Calculated properties

We ran rev-vdW-DF2 on a 5-atom Au cluster on bare MgO(100) (lowest form found, unreacted with the surface) (remark: the same calculation in r2SCAN+rVV10 missed its lab check; the program warned about an electronic state) and found that its energy gain per atom on clustering of isolated adatoms (positive if clustering is favorable) is 1.06 eV, its dissociation energy for loss of one atom as an isolated adatom is 0.86 eV, its formation energy per atom with respect to bulk metal is 1.23 eV, its energy released per atom on forming the adsorbed cluster from free gas-phase atoms (positive if exothermic) is 2.14 eV and its energy cost of dividing into two surface-bound clusters with 3 and 2 atoms is 0.91 eV.

We ran RPBE-D3(0) on r²SCAN+rVV10 geometries on one N2 molecule on free-standing monolayer 1H-MoS2 with one S vacancy in the upper face (remark: r2SCAN+rVV10 missed its lab check on the few such cases measured; one such state, which may not be the lowest) and found that its energy relative to the free gas (chemisorbed) is 0.587 eV.

When the splitting of surface-bound SiBr$_{2}$Cl into surface-bound SiBr$_{2}$ and one chlorine adatom on the silicon/titanium-terminated (131) face of C54 TiSi$_{2}$ (a-axis shortest, c-axis longest) is calculated with rev-vdW-DF2 (remark: this method missed its lab check; a reactant or product has no intact minimum; further bonds break past the saddle), the activation barrier relative to the adsorbed reactant is 0.14 eV.

We ran transition-state theory on rev-vdW-DF2//r²SCAN+rVV10 on the reaction [C2H3O2]* + Ru(tmm)(CO)3 → [C2H3O2]Ru(tmm)(CO)2* + CO (Ru(tmm)(CO)3 = tricarbonyl(trimethylenemethane)ruthenium) at a full inhibitor layer of acetic acid (bound by AcOH + OH* → C2H3O2* + H2O; 3.9 per nm²) on amorphous Ta$_{2}$O$_{5}$ surface with an OH density of 4.7 nm⁻² (1.27 nm² supercell, gas pressure 10 Pa) (remark: not checked against measurements; from a constrained structure, not a true saddle; one patch of a glass that a learned potential made; the slab has a lower form; with estimated vibrations) and found that its log10 of the first-order rate constant for reaction of the adsorbed species, in s⁻¹, at 250 °C is -4.4.

We ran r²SCAN on r²SCAN+rVV10 geometries on intact adsorbed HfCl4 on bare W(110) (coverage 0.88 per nm²) and found that its Φ (with adsorbate) is 5.15 eV.

We ran HISS on a peroxide defect formed by hole self-trapping (charge state +2) in amorphous In-Ga-Zn-O (In:Ga:Zn = 1:3:2) (residing within a few Å of an O atom with states at the top of the valence band, original first shell: Ga at 1.91 Å, Zn at 1.94 Å, In at 2.02 Å) (remark: a learned potential made the glass; not checked against measurements, and a related check on crystals missed; one site in one model) and found that its (0/2+) transition level below the conduction band is 2.86 eV and its (0/2+) transition level above the valence band is 0.82 eV.

When (CH$_{3}$)$_{3}$CN ligand loss from Ta((CH$_{3}$)$_{3}$CN)(NH$_{2}$)* to give Ta(NH$_{2}$)* and (CH$_{3}$)$_{3}$CN* on the N-terminated ε-TaN(10$\bar{1}$1) surface is calculated with harmonic transition-state theory on optB88-vdW//rev-vdW-DF2 (remark: the same calculation in rev-vdW-DF2 missed its lab check on barriers), the log10 k$_{fwd}$ (s⁻¹) at 200 °C is 0.8, the log10 k$_{fwd}$ (s⁻¹) at 300 °C is 3.0, the log10 k$_{fwd}$ (s⁻¹) at 400 °C is 4.6 and the lg(k$_{rev}$/s⁻¹) at 300 °C, site-normalised, unit coverages is 5.5.

We ran rev-vdW-DF2//r²SCAN+rVV10 on the ligand transfer F* + AlH(CH3)2 → H* + AlF(CH3)2, which hands H to a top Al atom (originally bonded to 2 O and 2 F) on amorphous Al$_{2}$O$_{3}$ (7.2 F nm⁻²) (surface area of 1.11 nm² per cell) (remark: not checked against measurements; one patch of a glass that a learned potential made; the surface is metastable, as it has a lower form) and found that its pre-reaction adsorption energy, negative for a bound state is -1.54 eV and its ΔE (separated reactants → separated products) is -0.20 eV.

When GeH4 adsorbed on dimerized Si(100)-(2×1) surface saturated with one Cl atom per dimer atom (1.18 nm² supercell, gas pressure 10 Pa) is calculated with transition-state theory on rev-vdW-DF2//r²SCAN+rVV10 (remark: not checked against measurements), the log₁₀ of the equilibrium fractional surface coverage of the undissociated molecule at 250 °C, reactions excluded is -8.6.

We ran r²SCAN+rVV10 on RuO$_{4}$ on clean monoclinic WO$_{3}$(001) (coverage 0.92 × 10¹⁴ cm⁻², molecular state) (remark: not checked against measurements) and found that its adsorption energy, negative when adsorption is favourable is -0.86 eV.

When the reaction 3 Rh(acac)3(g) + 4 SiH4(g) → Rh3Si4(s) + 9 CH3CCH(g) + 63/8 CH2CO(g) + 9/4 CO2(g) + 8 H2(g) + 45/8 H2O(g) (acac: acetylacetonate) is calculated with ωB97M-V with measured sublimation enthalpies and rev-vdW-DF2's formation energy of the solid (remark: this method missed its lab check), the ΔH$_{r}$ at 298 K is 17.83 eV.

When breakdown of Ir(CH$_{2}$CHCH$_{2}$)$_{2}$(CH$_{2}$CHCH) already adsorbed on iridium (211) into Ir(CH$_{2}$CHCH$_{2}$)$_{2}$* and CH$_{2}$CHCH* is calculated with rev-vdW-DF2 (remark: this method puts whole depositions too far uphill), the reaction energy relative to isolated adsorbed species, without coadsorbate interactions is -0.72 eV.